Compound  Space group  System  Theory  Result
clean (110) surface of GaP  -  neutral Ge atom on Ga's site, 1.25 nm² cell  r2SCAN+rVV10  Bader charge of the Ge atom in the top atomic layer 0.56 e; Bader partial charge on germanium in the 2nd atomic layer 0.74 e; Bader charge of the Ge atom in the third atomic layer 0.74 e; net atomic charge of Ge from Bader analysis, fourth atomic layer 0.76 e; net atomic charge of Ge from Bader analysis, sixth layer 0.71 e
BiSbTe3  P2/m  Ge atom occupying a Bi lattice site (Ge_Bi), an ordered alloy  r2SCAN+rVV10  germanium Bader net charge at a total defect charge of -1 0.43 e